Simulation summary

At the r²SCAN ΔSCF on r²SCAN+rVV10 geometries level, an F atom (bonded to Mo; F-Mo 1.85 Å) of intact adsorbed MoF6 on clean GaN(10-10) slab (coverage 1.01 per nm²) (remark: not checked against measurements) shows an initial-state term of ΔEB(F 1s) relative to F attached to Mo in MoF6 gas of -1.93 eV.
According to r²SCAN ΔSCF on r²SCAN+rVV10 geometries, an F atom (in F3S; bonded to S; F-S 1.59 Å) of reacted SF4 (split into F3S (on Ge) and F (on Si)) on Si0.5Ge0.5(100)-(2×1) with the dangling bond of every dimer atom saturated by one H (coverage 0.82 per nm²) (remark: not checked against measurements; one random arrangement of the alloy; other products may be lower) has a F 1s initial-state CLS relative to the F bonded to S in the free SF4 molecule, mean of 4 such atoms of -0.61 eV.